1. TaHfSSe₃ (space group P3m1), neutral Taᵢ, 24-atom cell: r2SCAN+D3(BJ) max. displacement of host atoms 0.405 Å
2. SnTlAgF₆ (space group P312): r2SCAN meta-GGA calculated widest band gap in the vicinity of the Fermi level 3.136 eV, calculated occupied-unoccupied gap 3.136 eV
3. Ti₃Sc₅N₈ (space group R3̄m): DFT (PBEsol) electronic density of states near the Fermi level (within about 0.4 eV) 0.251 states/eV per atom
4. Pb₅SnSeTeS₄ (space group Pm): AM05 calculated Eg 0.5 eV
5. AlPd₄Ti₃ (space group Pmma), neutral Ti_Al, 32-atom cell: r2SCAN meta-GGA average outward movement of the atoms coordinating the defect site 0.019 Å, max. displacement of host atoms 0.094 Å
6. ZnWO4 (space group P2/c), As substituting for W, 1 in 4: HSE06 hybrid DFT (remark: doubtful: it includes the strain energy of another functional's geometry) energy of substitution 6.5 eV
7. V₂ZrHf₂Se₁₀ (space group C2/m): PBEsol+DMFT largest long-lived d-shell local moment in the paramagnetic state 1.167 μB, instantaneous d-shell moment (maximum over sites) 2.038 μB
8. AgCu2Al (space group Pmmn), (100) surface, 12.9 Å film: GAM electronic density of states near the Fermi level (within about 0.2 eV) 0.372 states/eV per atom
9. alpha-Bi₂Rh (001), 6.2 Å film: r2SCAN meta-GGA work function 3.9 eV
10. Ga₆NiCo₅ (010) (space group Cmmm), 12.0 Å film: HISS calculated Eg 0.0 eV
11. TiWNb₂O₈ (100) (space group Cmmm), 6.8 Å film: r2SCAN meta-GGA work function 4.0 eV
12. Ga₄HgP₄Se (112̄0) (space group R3m), 7.8 Å film: HSE06 hybrid DFT ionization energy 5.9 eV